Calculated properties

crystal & symmetry & system & functional & remark & result \\
\hline
cubic zirconium nitride & Fm$\bar{3}$m & P at a vacancy trap on the N sublattice, P in 6-fold Zr coordination & r2SCAN meta-GGA & - & net Bader charge of phosphorus -1.81 e; V$_{Bader}$(P) 18.6 Å3 \\
(101)-oriented α-cristobalite SiO$_{2}$ with a single-silanol surface concentration of 4.9 × 10¹⁴ cm⁻² & - & Cl atom (bonded to Mo) of intact adsorbed MoCl5, adsorbed at a surface density of 0.61 × 10¹⁴ per cm² & r2SCAN ΔSCF on r2SCAN+rVV10 geometries & not checked against measurements & E$_{B}$(Cl 2p3/2) − E$_{B}$(Cl 2p3/2, Cl bonded to H in HCl gas) -2.18 eV; initial-state contribution to the chlorine 2p3/2 chemical shift from chlorine bonded to hydrogen in HCl vapour 0.77 eV; electronic relaxation part of the chlorine 2p3/2 XPS shift, referenced to Cl attached to H in HCl vapour -2.95 eV \\
the fourth transition state in the aqueous cleavage of the Si-C bond of Si(OH)F2-CH3 (a cluster model of a low-k organosilicate) by F⁻ with NH4⁺ & - & 3 further explicit waters, etchant at 1 mol/L, its parts already together, associative path; at this point: Si-C breaks and H transfer & B3LYP-D4/C-PCM & - & silicon–carbon separation along the bond to the leaving group 2.177 Å; imag. freq. (abs. value) 1503 cm-1 \\
reaction [CH3][N]1[SiH]2[N]([CH3])[C]12[CH3]* → cyclo[C(CH3)(NCH3)N(CH3)SiH]* on Co(0001) & - & - & RPBE//rev-vdW-DF2 & the path may rise further; it probably has a faster way to split; only an estimate, as no saddle converged; further bonds break past the saddle & activation energy (E$_{a}$) relative to the adsorbed reactant state 1.89 eV; E$_{TS}$ relative to the gas-phase reactant -0.39 eV \\
OH⁻-mediated Si–O bond scission in the SiO$_{2}$ model cluster SiF$_{3}$-OSi(OH)$_{3}$ in water & - & explicit solvation by 6 further H2O, 1 mol dm⁻³ etchant, by an associative mechanism & ωB97M-V/C-PCM//B3LYP-D4 & this method missed its lab check & free energy of the pre-reaction complex with respect to the isolated reactants at 25 °C -23.6 kJ/mol; Gibbs energy of activation Δ‡G for TS1 measured from the isolated reactants (formation of the Si-O bond, 25 °C) -25.9 kJ/mol; Gibbs free energy of the first intermediate (adduct) relative to the separated reactants at 25 °C -39.0 kJ/mol; G(TS2, 2 H transfers) − G(separated reactants) at 25 °C -35.0 kJ/mol; ΔG(separated reactants → adduct Int2) at 25 °C -87.9 kJ/mol; Gibbs free energy of TS3 (Si-O bond formation) relative to the separated reactants at 25 °C -60.9 kJ/mol \\
H_i near the a-HfO$_{2}$/a-SiO$_{2}$ interface & - & 0.1 Å inside a-HfO$_{2}$ from interface 1, coordinated by 1 O (q = +1) or 1 Si (q = -1), E$_{F}$ = E$_{V}$ of a-HfO$_{2}$, H$_{2}$ molecule reference & r2SCAN meta-GGA & one site in one model; the H stays a proton, with its electrons on the stack's own atoms; not checked against measurements & ΔE$_{f}$, charge state 0 2.20 eV \\
C-for-Si substitution in the near-interface region of SiO$_{2}$ on polar-oriented 4H-SiC & - & 2.1 Å into the amorphous SiO2 from interface 1, the Si face, (0001), of 4H-SiC against SiO2, at a site bonded to 4 O, Fermi level at the VBM of 4H-SiC, against graphite and Si & HSE06 hybrid DFT & one site in one model; includes a wider rearrangement of the stack; not checked against measurements & ΔE$_{f}$, charge state 0 6.54 eV \\
interstitial Cu diffusion along the (10$\bar{1}$3) twin boundary in WC-type TaN & - & - & RPBE & not checked against measurements & barrier height for diffusive migration along [1$\bar{2}$10] 1.39 eV; barrier height for diffusive migration along [30$\bar{3}$$\bar{2}$] 5.55 eV \\